Simulation summary

## CsFeMo2O8 (cesium iron molybdenum oxide) (space group P-3), neutral interstitial Li, 36-atom cell
TASK results
remark: not the ground state
net spin moment of the cell: 14 μB
largest spin moment on one atom: 4.165 μB

## pyrochlore In2Ge2O7, substitutional Ca impurity at the In site, 1 in 8
DD-r2SCANH results
net spin moment of the cell: 1 μB

## Ba2ScSbO6 (space group Fm-3m), P substituting for O, 1 in 24
LDA results
net spin moment of the cell: 1 μB
largest spin moment on one atom: 0.300 μB

## SrCuSF (space group P4/nmm), substitutional As impurity at the S site, 1 in 8
WC results
remark: doubtful
net spin moment of the cell: 0.217 μB
largest spin moment on one atom: 0.052 μB

## SrUSe2O8 (space group P-1), substitutional F impurity at the O site (site 5 of 8), 1 in 16
MS1 results
net spin moment of the cell: 0.999 μB
largest spin moment on one atom: 0.412 μB

## BiAs2S4 (space group P1), substitutional Ge impurity at the Bi site (site 1 of 2), 1 in 4
SCAN+rVV10 results
net spin moment of the cell: 0.999 μB
largest spin moment on one atom: 0.178 μB

## Ga2Al3BN6 (space group R3), neutral B vacancy, 48-atom cell
r2SCAN results
net spin moment of the cell: 3 μB
largest spin moment on one atom: 0.539 μB

## K2PbCr2O8 (potassium lead chromium oxide) (space group R-3m), neutral Pb interstitial, 26-atom cell
r2SCAN+rVV10 results
net spin moment of the cell: 2 μB
largest spin moment on one atom: 0.772 μB

## Sr2CaI6 (strontium calcium iodide), substitutional Te impurity at the I site (next to 2 Ca and 1 Sr) in a sheet, 1 in 18
PBEsol results
net spin moment of the cell: 1 μB
largest spin moment on one atom: 0.524 μB

## Ba2V3O9 (space group P21), Se substituting for O (site 9 of 9), 1 in 18
r2SCAN results
net spin moment of the cell: 2 μB
largest spin moment on one atom: 0.774 μB

## ZnFePO5 (space group P-1), neutral vacant Fe site (site 1 of 2), 32-atom cell
MS-B86bl results
net spin moment of the cell: 6 μB
largest spin moment on one atom: 3.104 μB

## CoPS (space group Pmn2_1), neutral antisite S on the P sublattice, 24-atom cell
HSE06 results
net spin moment of the cell: 1 μB
largest spin moment on one atom: 0.526 μB